First-principles data

compound & symmetry & system & method & result & measured \\
\hline
zinc vanadium nitride Zn2VN3 & Cmc21, orthorhombic & - & r2SCAN+rVV10 & ρ_calc 5.45 g/cm³; formation energy ΔEcp relative to the most competing phases -113 meV atom⁻¹; cohesive energy 4.42 eV atom⁻¹ & - \\
Fe2O3 & I-4m2 & - & DFT (PBE) & ρ_calc 3.82 g/cm³; formation energy ΔEcp relative to the most competing phases 137 meV atom⁻¹; cohesive energy 4.98 eV atom⁻¹ & Fe2O3 (R-3c): cohesive energy 4.98 eV per atom; Fe2O3 (hematite, R-3c): density 5.2 g/cm³ (298 K) \\
Fe3Co4Al intermetallic & Im-3m, cubic & - & DFT (PBE) & ρ_calc 7.72 g/cm³; formation energy ΔEcp relative to the most competing phases 20 meV atom⁻¹; cohesive energy 4.97 eV atom⁻¹; DOS(EF) 0.48 per eV per atom & - \\
strontium lead sulfide Sr2PbS3 & P-3m1, trigonal & - & r2SCAN+rVV10 & ρ_calc 4.91 g/cm³; formation energy ΔEcp relative to the most competing phases 16 meV atom⁻¹; cohesive energy 4.58 eV atom⁻¹ & - \\
V2O5 (vanadium(V) oxide) & Fdd2, orthorhombic & - & r2SCAN+U & ρ_calc 2.38 g/cm³ & V2O5 (Pmmn): density 3.357 g/cm³ \\
titanium germanide Ti3Ge & Pm-3m, cubic & - & DFT (r2SCAN) & ρ_calc 5.62 g/cm³; formation energy ΔEcp relative to the most competing phases 86 meV atom⁻¹; cohesive energy 4.90 eV atom⁻¹; DOS(EF) 0.84 per eV per atom & - \\
Tl4WO5 & I-4 & - & DFT (r2SCAN) & ρ_calc 7.28 g/cm³; cohesive energy 4.40 eV atom⁻¹ & - \\
Ge2Hf3SiTe3 & Pmmn, orthorhombic & - & r2SCAN+rVV10 & ρ_calc 8.96 g/cm³; formation energy ΔEcp relative to the most competing phases 2 meV atom⁻¹; cohesive energy 5.29 eV atom⁻¹; DOS(EF) 0.20 per eV per atom & - \\
MoSeS (molybdenum sulfide selenide) & P3m1, trigonal & - & r2SCAN+D4 & ρ_calc 5.89 g/cm³ & - \\
LiBa2Ag3S4 & P-4m2 & - & r2SCAN+rVV10 & ρ_calc 5.58 g/cm³; cohesive energy 4.04 eV atom⁻¹ & - \\
cadmium gold gallium oxide Cd2AuGaO4 & C2/m, monoclinic & - & DFT (r2SCAN) & ρ_calc 8.75 g/cm³; cohesive energy 3.63 eV atom⁻¹ & - \\
HLuMn2O6 & Cm, monoclinic & - & DFT (r2SCAN) & ρ_calc 6.39 g/cm³; formation energy ΔEcp relative to the most competing phases 3 meV atom⁻¹; cohesive energy 5.38 eV atom⁻¹ & - \\
SrN (strontium mononitride) & C2/m, monoclinic & nonmagnetic calculation & r2SCAN+rVV10 & ρ_calc 4.00 g/cm³; cohesive energy 4.07 eV atom⁻¹; DOS(EF) 0.505 per eV per atom & - \\
Sc2S3 & Fddd & no spin & DFT (r2SCAN) & ρ_calc 2.89 g/cm³; cohesive energy 5.58 eV atom⁻¹ & Sc2S3 (Fddd): density 2.917 g/cm³ (x-ray), cohesive energy 5.71 eV per atom (heats of formation) \\
Na2CdSn & P63/mmc & - & DFT (r2SCAN) & ρ_calc 4.23 g/cm³; formation energy ΔEcp relative to the most competing phases -58 meV atom⁻¹; cohesive energy 1.90 eV atom⁻¹; DOS(EF) 0.06 per eV per atom & - \\
CEuMoN & R3m, rhombohedral & - & DFT (PBE) & ρ_calc 9.04 g/cm³; formation energy ΔEcp relative to the most competing phases 265 meV atom⁻¹; cohesive energy 5.65 eV atom⁻¹; DOS(EF) 0.51 per eV per atom & - \\
iron ruthenium fluoride FeRuF6 & R-3, rhombohedral & - & r2SCAN+U & ρ_calc 4.53 g/cm³; formation energy ΔEcp relative to the most competing phases 22 meV atom⁻¹ & - \\
Ti5Cu4As4 & I4/m & - & DFT (r2SCAN) & ρ_calc 7.02 g/cm³; formation energy ΔEcp relative to the most competing phases 59 meV atom⁻¹; cohesive energy 4.53 eV atom⁻¹; DOS(EF) 0.40 per eV per atom & - \\
Cl2Se2Ta & P-1, triclinic & - & r2SCAN+rVV10 & ρ_calc 5.76 g/cm³; formation energy ΔEcp relative to the most competing phases 57 meV atom⁻¹; cohesive energy 4.38 eV atom⁻¹ & - \\
AlB2-type calcium disilicide & P6/mmm, hexagonal & - & DFT (r2SCAN) & ρ_calc 2.62 g/cm³; formation energy ΔEcp relative to the most competing phases 94 meV atom⁻¹; cohesive energy 4.14 eV atom⁻¹; DOS(EF) 0.51 per eV per atom & CaSi2 (R-3m): density 2.5 g/cm³ (298 K) \\
chromium niobium vanadium oxide CrNbVO6 & P42nm, tetragonal & - & r2SCAN+U & ρ_calc 5.13 g/cm³; formation energy ΔEcp relative to the most competing phases 6 meV atom⁻¹ & - \\
potassium manganese fluoride K3MnF6 & P21/c, monoclinic & - & r2SCAN+U & ρ_calc 2.88 g/cm³; formation energy ΔEcp relative to the most competing phases -8 meV atom⁻¹ & - \\
silver palladium chloride Ag2PdCl6 & Pnnm, orthorhombic & - & DFT (r2SCAN) & ρ_calc 4.29 g/cm³; formation energy ΔEcp relative to the most competing phases -26 meV atom⁻¹; cohesive energy 2.59 eV atom⁻¹ & - \\
EuSi2 & P6/mmm & - & DFT (r2SCAN) & ρ_calc 5.65 g/cm³; formation energy ΔEcp relative to the most competing phases 42 meV atom⁻¹; cohesive energy 4.37 eV atom⁻¹; DOS(EF) 0.49 per eV per atom & EuSi2 (I41/amd): density 5.5 g/cm³ \\
rubidium thallium oxide RbTlO2 & R-3m, rhombohedral & - & DFT (r2SCAN) & ρ_calc 7.93 g/cm³; formation energy ΔEcp relative to the most competing phases -64 meV atom⁻¹; cohesive energy 3.23 eV atom⁻¹ & - \\
Sc3Ti2Ir3 intermetallic & P63/mcm, hexagonal & - & DFT (r2SCAN) & ρ_calc 9.53 g/cm³; formation energy ΔEcp relative to the most competing phases 64 meV atom⁻¹; cohesive energy 6.21 eV atom⁻¹; DOS(EF) 0.78 per eV per atom & - \\
nickel gallium germanide Ni3Ga3Ge4 & Im-3m, cubic & nonmagnetic calculation & DFT (r2SCAN) & ρ_calc 7.55 g/cm³; cohesive energy 3.93 eV atom⁻¹; DOS(EF) 0.292 per eV per atom & - \\
KFe2(PO4)2 & P21/c & - & r2SCAN+U & ρ_calc 3.45 g/cm³; formation energy ΔEcp relative to the most competing phases -2 meV atom⁻¹ & - \\
vanadium nickel antimonide V3Ni4Sb4 & P-43m, cubic & - & r2SCAN+rVV10 & ρ_calc 7.44 g/cm³; formation energy ΔEcp relative to the most competing phases 68 meV atom⁻¹; cohesive energy 4.36 eV atom⁻¹; DOS(EF) 0.70 per eV per atom & - \\
AsHPtU & P3m1, trigonal & - & DFT (r2SCAN) & ρ_calc 13.05 g/cm³; cohesive energy 4.89 eV atom⁻¹; DOS(EF) 0.348 per eV per atom & - \\
CrOCl (chromium(III) oxychloride) & Pmmn, orthorhombic & - & PBE+U & ρ_calc 3.09 g/cm³ & density 3.5 g/cm³ \\
Cl3I9Nb4 & P1, triclinic & - & r2SCAN+D4 & ρ_calc 5.29 g/cm³; formation energy ΔEcp relative to the most competing phases 26 meV atom⁻¹ & - \\